| crystal | space group | system | functional | remark | result | experiment |
|---|---|---|---|---|---|---|
| TaS2 | - | sheet | PW91 | - | density of electronic states g(E) within roughly 0.2 eV on either side of the Fermi level 0.769 states/eV per atom | - |
| trigonal AgHgI2 | #156 | - | r²SCAN | - | density of electronic states g(E) within roughly 0.2 eV on either side of the Fermi level 0.996 states/eV per atom; average Fermi velocity 1.899 10⁵ m/s | - |
| tantalum diselenide (TaSe2) | - | two-dimensional crystal, under an in-plane biaxial strain of -2% | GGA-PBEsol | - | density of electronic states g(E) within roughly 0.2 eV on either side of the Fermi level 0.821 states/eV per atom; energy difference ΔE with respect to the unstrained lattice 13.07 meV atom⁻¹; mean normal membrane stress (tension positive) -3.020 N/m | - |
| rock-salt hafnium nitride | - | ε_biax = +2.4% in the (001) plane, all other strains zero | GGA-PBE | - | density of electronic states g(E) within roughly 0.2 eV on either side of the Fermi level 0.312 states/eV per atom; average Fermi velocity 10.50 10⁵ m/s | - |
| tetragonal Au2LiRb | #123 | pressure: 2 GPa | GGA-PBE | - | density of electronic states g(E) within roughly 0.2 eV on either side of the Fermi level 0.207 states/eV per atom | - |
| orthorhombic Al2STe | #69 | - | LDA | - | density of electronic states g(E) within roughly 0.2 eV on either side of the Fermi level 0.109 states/eV per atom | - |
| rhombohedral Hf4N5Zr | #166 | ε_biax = +1% in the (010) plane | GGA-PBE | - | density of electronic states g(E) within roughly 0.2 eV on either side of the Fermi level 0.312 states/eV per atom | - |
| Hf2ZrAl | Pmm2 | +1.6% biaxial strain in the (010) plane | GGA-PBE | - | density of electronic states g(E) within roughly 0.2 eV on either side of the Fermi level 0.893 states/eV per atom; average Fermi velocity 2.685 10⁵ m/s; energy difference ΔE with respect to the unstrained lattice 5.071 meV atom⁻¹; average in-plane stress (tensile positive) 2.429 GPa | - |
| hexagonal HfN2Ti | #187 | - | r²SCAN | - | density of electronic states g(E) within roughly 0.2 eV on either side of the Fermi level 0.274 states/eV per atom | - |
| AlBAs2 | P-3m1 | - | PBE+D3(BJ) | - | density of electronic states g(E) within roughly 0.2 eV on either side of the Fermi level 0.337 states/eV per atom | - |
| Al2Cu | P-3m1 | +1.5% biaxial strain in the (11-20) plane | WC | - | density of electronic states g(E) within roughly 0.2 eV on either side of the Fermi level 0.245 states/eV per atom; average Fermi velocity 10.20 10⁵ m/s | - |
| rhombohedral CdSm2YZn4 | #166 | - | LDA | - | density of electronic states g(E) within roughly 0.2 eV on either side of the Fermi level 2.448 states/eV per atom; DOS spin polarization near E_F 76.41 %; maximum site-projected spin moment 5.448 Bohr magnetons | - |
| Sr2CdFeO4 | I4/mmm | - | LAK | doubtful | density of electronic states g(E) within roughly 0.2 eV on either side of the Fermi level 0.095 states/eV per atom; DOS spin polarization near E_F 32.18 % | - |
| hexagonal ReSe4W | #187 | - | LDA | - | density of electronic states g(E) within roughly 0.2 eV on either side of the Fermi level 0.559 states/eV per atom | - |
| tetragonal Ba2NbO6Ti | #123 | pressure: 7.5 GPa | GGA-PBE | - | density of electronic states g(E) within roughly 0.2 eV on either side of the Fermi level 0.191 states/eV per atom | - |
| monoclinic GePd2Si | #11 | ε_biax = +0.75% in the (010) plane | r²SCAN | - | density of electronic states g(E) within roughly 0.2 eV on either side of the Fermi level 0.250 states/eV per atom | - |
| Ni2Cu | I4/mmm | - | r²SCAN+rVV10 | - | density of electronic states g(E) within roughly 0.2 eV on either side of the Fermi level 1.060 states/eV per atom; average Fermi velocity 2.827 10⁵ m/s; DOS spin polarization near E_F -71.87 %; maximum site-projected spin moment 0.721 Bohr magnetons | - |
| rhombohedral CuHgMg2O4 | #160 | - | PBE+D3(BJ) | - | density of electronic states g(E) within roughly 0.2 eV on either side of the Fermi level 0.227 states/eV per atom; DOS spin polarization near E_F -91.78 %; maximum site-projected spin moment 0.619 Bohr magnetons | - |
| 1T-PtSe2 | P-3m1 | -0.75% biaxial strain in the (0001) plane | PBE+D3(BJ) | - | density of electronic states g(E) within roughly 0.2 eV on either side of the Fermi level 0.244 states/eV per atom; energy difference ΔE with respect to the unstrained lattice 1.357 meV atom⁻¹; average in-plane stress (tensile positive) -1.469 GPa | - |
| Pb3SnO | Pm-3m | - | r²SCAN | doubtful | density of electronic states g(E) within roughly 0.2 eV on either side of the Fermi level 0.196 states/eV per atom | - |
| trigonal C4NbSi3 | #156 | - | GFN1-xTB (tight binding) | - | density of electronic states g(E) within roughly 0.2 eV on either side of the Fermi level 0.541 states/eV per atom; Voigt–Reuss–Hill shear modulus 88.58 GPa; Young's modulus (Voigt–Reuss–Hill average) 226.7 GPa; elastic constant C11 324.1 GPa; elastic constant C12 117.2 GPa; elastic constant C13 79.93 GPa | - |
| Li4AuInSn2 | R-3m | - | SCAN | - | density of electronic states g(E) within roughly 0.2 eV on either side of the Fermi level 0.293 states/eV per atom | - |
| α-tin | #227 | - | GGA-PBEsol | - | density of electronic states g(E) within roughly 0.2 eV on either side of the Fermi level 0.065 states/eV per atom; Voigt–Reuss–Hill shear modulus 22.18 GPa; Young's modulus (Voigt–Reuss–Hill average) 56.65 GPa; elastic constant C11 63.19 GPa; elastic constant C12 32.00 GPa; elastic constant C44 28.08 GPa | C11 = 69 GPa (semiconducting form), C12 = 29.3 GPa (gray tin, 300 K), C44 = 36.2 GPa (semiconducting form); Sn (β, I41/amd): shear modulus = 18.4 GPa (293 K), Young's modulus = 50 GPa |
| Mg3Tm | Pm-3m | - | LDA | - | density of electronic states g(E) within roughly 0.2 eV on either side of the Fermi level 3.483 states/eV per atom; average Fermi velocity 1.253 10⁵ m/s; DOS spin polarization near E_F -77.80 %; maximum site-projected spin moment 1.242 Bohr magnetons | - |